First-principles data

Hf3Ge4Si2 [C222] by rev-vdW-DF2 => mean density of states in a window of roughly ±0.4 eV centred on E_F 0.379 states/eV per atom
Ru₉WNbTa [P3m1, No. 156] by PBE => mean density of states in a window of roughly ±0.4 eV centred on E_F 1.024 states/eV per atom
PtRu [R3̄m, No. 166], Ag dopant on a Ru site, +1% (0001) biaxial strain ({111} of the parent cubic lattice), 1 out of 16 replaced by vdW-DF-cx => mean density of states in a window of roughly ±0.4 eV centred on E_F 1.256 states/eV per atom
Fe [Fm3̄m, No. 225], substitutional Ni atom, 1 out of 27 by PBEsol (remark: doubtful) => mean density of states in a window of roughly ±0.4 eV centred on E_F 1.616 states/eV per atom
In₂CuO₄ [Fd3̄m, No. 227], neutral vacant Cu site, cell size N_atoms = 28 by PBE => mean density of states in a window of roughly ±0.4 eV centred on E_F 0.562 states/eV per atom, degree of spin polarisation around E_F -65.17 %, total magnetization of the cell 5 μ_B, largest on-site spin moment 0.806 μ_B
Y2Th6P15Cl [Cm] by PBEsol (remark: doubtful: the average over energy may be far from the value at the Fermi level itself, and can even change the other way) => mean density of states in a window of roughly ±0.4 eV centred on E_F 0.183 states/eV per atom
Ti₃NbC₂Si₂ [Pmm2, No. 25] by PBEsol => mean density of states in a window of roughly ±0.4 eV centred on E_F 0.648 states/eV per atom
ZnScSi [P6̄m2, No. 187], neutral Zn interstitial, cell size N_atoms = 36 by PBE => mean density of states in a window of roughly ±0.4 eV centred on E_F 0.436 states/eV per atom
MoTaS₃Se [P3m1, No. 156], neutral Se on the S site (site 2 of 3), cell size N_atoms = 24 by PBEsol (remark: doubtful) => mean density of states in a window of roughly ±0.4 eV centred on E_F 0.345 states/eV per atom
Fe6AlInC2 [Fm-3m] by r2SCAN+rVV10 => mean density of states in a window of roughly ±0.4 eV centred on E_F 0.710 states/eV per atom, degree of spin polarisation around E_F -52.10 %, largest on-site spin moment 2.059 μ_B
ordered Sn₀.₂₅Si₀.₂₅Ge₀.₅ [Pm, No. 6] by PBE => mean density of states in a window of roughly ±0.4 eV centred on E_F 0.077 states/eV per atom
TaSe₂, 2D form by r2SCAN (remark: doubtful) => mean density of states in a window of roughly ±0.4 eV centred on E_F 0.628 states/eV per atom